Simulation summary

| compound | symmetry | system | method | remark | result |
|---|---|---|---|---|---|
| bare W(110) slab | - | C atom (in C8H10O2Ru; bonded to O and Ru, and to 3 W of the surface) of the adsorbed product of the step Ru(dmbd)(CO)3 → Ru(dmbd)(CO)2* + CO* (dmbd = 2,3-dimethylbutadiene), coverage 0.88 per nm² | RPBE ΔSCF on r2SCAN+rVV10 geometries | its lab check passed, but had no case like this; the product may have lower forms | Fermi-referenced C 1s XPS binding energy calibrated to a single measured peak 284.59 eV |
| gas-phase reaction CuCl(CO) → CuCl + CO | - | - | CCSD(T)//PBE0-D3(BJ) | - | bond-breaking enthalpy at 298 K 180.2 kJ/mol |
| the reaction cyclo[C(CC)CCC(CH3)(O)CHCH]* → CH3C(O)CHCHC(CC)CC* on Ru(10-11) | - | - | harmonic transition-state theory on r2SCAN+rVV10//rev-vdW-DF2 | the same calculation in rev-vdW-DF2 missed its lab check on barriers | log10 k_fwd (s⁻¹) at 200 °C 4.9; log10 k_fwd (s⁻¹) at 300 °C 6.4; log10 k_fwd (s⁻¹) at 400 °C 7.4; log10(k_rev/s⁻¹) at 300 °C 1.3 |
| diamond-cubic Ge | Fd-3m | S on Ge's site, neutral | HSE06 (partly with r2SCAN force constants) + T-matrix and Boltzmann transport | the same calculation in r2SCAN missed its lab check; rough, as its electronic state depends on the k-points; the force constants are rough | κ_lat(300 K) at a defect concentration of 1×10¹⁷ cm⁻³ 66.4 W/m·K; 300 K lattice thermal conductivity at a defect density of 1E18 cm-3 65.3 W/m·K; κL at 300 K with 1 × 10¹⁹ defects/cm³ 57.6 W/m·K; lattice thermal conductivity at 300 K for a defect concentration of 1 × 10²⁰ cm⁻³ 34.5 W/m·K; lattice thermal conductivity at 300 K for a defect concentration of 1 × 10²¹ cm⁻³ 12.0 W/m·K |
| clean NiAl(110) surface | - | surface Al atom (bonded to 6 Ni and 2 Al, and to 2 O of the adsorbate; 0.3 Å above the adsorbate-free surface's top heavy atom) beside reacted O3 (split into 3 × O (on Al and Ni)), coverage 1.08 per nm² | PBEsol ΔSCF on r2SCAN+rVV10 geometries | its lab check passed, but had no case like this; other products may be lower | ΔBE(Al 2p3/2) vs. the substrate peak 0.58 eV |
| a-InZnO (In:Zn = 1:3) | - | Zn atom (bonded to 4 O; 2.56 Å from the defect) at interstitial H (charge +1; as a hydroxyl; nearest metals Zn at 2.5 Å, Zn at 2.5 Å, Zn at 2.6 Å, Zn at 2.6 Å and Zn at 2.6 Å) | r2SCAN | not checked against measurements; a learned potential made the glass; includes a lasting rearrangement of the glass; without the cell's charged background, about 0.2 eV higher per unit of positive charge; with the core hole its sign may differ | initial-state zinc 1s core-electron binding energy minus its mean value in the film without defects -0.11 eV; initial-state contribution to the Zn 1s binding energy shift, referenced to the same atom with no defect present 0.01 eV |
| glassy InGaZnO4 | - | Ga atom (neighbours O at 1.82, 1.83 and 1.83 Å; H at 1.66 Å; nearest metal Ga at 2.84 Å; 1.66 Å from the defect) at an O vacancy holding one H (charge 0; as H on metal; the missing O was bonded to 1 Ga and 2 Zn; nearest metals Zn at 1.9 Å, Ga at 1.9 Å, Zn at 2.2 Å, Ga at 2.8 Å and Zn at 2.9 Å) | LAK on r2SCAN geometries | not checked against measurements; a learned potential made the glass; the structure isn't a minimum in HSE06; the isotropic part lacks core polarization; this form is never the stable one in HSE06 | isotropic hyperfine coupling a_iso of gallium-69 193 MHz; gallium-69 principal hyperfine value of least magnitude 181 MHz; ⁶⁹Ga hyperfine tensor eigenvalue of second-largest magnitude 181 MHz; largest-magnitude principal value of the ⁶⁹Ga hyperfine tensor 218 MHz |
| (Gd,Ge):Hf0.5Zr0.5O2, tetragonal P42/nmc, 12.5% Gd plus 6.25% Ge cation-site substitution with compensating vacancies on 3.12% of O sites | - | stress-free, one quasi-random Hf13Zr13Gd4Ge2O62 cell | r2SCAN+rVV10 | not checked against measurements; 4f levels left out | computed band gap (counting any defect levels) 4.36 eV |